DFT results

ωB97M-V/SMD//B3LYP-D4 gives the silicon nitride wet-etch step in which water, aided by H2SO4, cleaves the Si-N bond of the model cluster Si(NH2)3-NHSiH3 in aqueous solution (3 more waters included explicitly, 1 mol dm⁻³ etchant with its components already associated, proceeds associatively) (remark: this method missed its lab check) an electronic energy of the seventh transition state relative to the separated reactants (Si-N breaks) of -192.1 kJ/mol and a ΔEel(separated reactants → product complex) of -210.1 kJ/mol.
ωB97M-V/SMD//B3LYP-D4 predicts that the silicon nitride wet-etch step in which water, aided by H3PO4, cleaves the Si-N bond of the model cluster Si(NHSiH3)2F-NHSiH3 in aqueous solution (3 extra explicit H2O, [etchant] = 1 M, associative pathway) (remark: this method missed its lab check) has an electronic energy of the seventh transition state relative to the separated reactants (H transfer) of -50.8 kJ/mol, an electronic energy of the seventh intermediate relative to the separated reactants (adduct) of -61.2 kJ/mol, an electronic energy of the eighth transition state relative to the separated reactants (Si-N breaks) of -40.0 kJ/mol and a ΔEel(separated reactants → product complex) of -88.5 kJ/mol.